r2SCAN+rVV10 run on C14H10N2O5Zn (P2/c) finished: average N Bader charge = -0.50 e, average H Bader charge = 0.20 e, average Zn Bader charge = 1.43 e, average C Bader charge = 0.28 e, average O Bader charge = -1.27 e
r2SCAN run on BaPdGe3 (I4mm) finished: average Ba Bader charge = 1.26 e, average Pd Bader charge = -0.68 e, average Ge Bader charge = -0.19 e
r2SCAN run on Ca-Ag-Au-Ga compound Ca₂AgAu₄Ga₃ (P4̄m2) finished: average Ca Bader charge = 1.48 e, average Ag Bader charge = -0.10 e, average Au Bader charge = -0.98 e, average Ga Bader charge = 0.35 e
r2SCAN run on Li4GeO4 (Cmcm) finished: average Li Bader charge = 0.89 e, average Ge Bader charge = 2.41 e, average O Bader charge = -1.49 e
r2SCAN+rVV10 run on ordered Cs₀.₃₇₅Rb₀.₅Na₀.₁₂₅Cl (R3̄m) finished: average Cs Bader charge = 0.84 e, average Rb Bader charge = 0.85 e, average Na Bader charge = 0.91 e, average Cl Bader charge = -0.86 e
r2SCAN run on Zr9S2 (I41/amd) finished: average Zr Bader charge = 0.39 e, average S Bader charge = -1.77 e
r2SCAN run on Nb-Pd-Sn compound NbPd₁₂Sn₃ (P4/mmm) finished: average Nb Bader charge = 1.55 e, average Pd Bader charge = -0.34 e, average Sn Bader charge = 0.83 e
r2SCAN+rVV10 run on La₂MgCBi (P4/mmm) finished: average La Bader charge = 1.42 e, average Mg Bader charge = 1.43 e, average C Bader charge = -2.43 e, average Bi Bader charge = -1.84 e